Calculated properties

Compound	Symmetry	System	experiment	Method	Result
Bi2CaS2O2	Cm, #8	-	-	r²SCAN+D4	average electron effective mass 0.58 m_e
Y3O4I	P4/mmm, #123	-	-	LAK	calculated band gap E_g 2.24 eV
GeO2	Ima2, #46	under uniaxial strain of +2% in the [100] direction	unstrained GeO2 (rutile, P42/mnm): optical gap = 5.35 eV (direct-allowed transition)	LDA	calculated direct band gap 3.741 eV
HfTe2	P63mc, #186	(0001) biaxial strain, ε = +2%	-	rVV10	cell volume per atom 32.7 A^3/atom